DFT results

Crystal  Space group  Method  Calculated least direct gap [eV]
Al3BeN5Si  P1, triclinic  hybrid DFT (HSE06)  6.27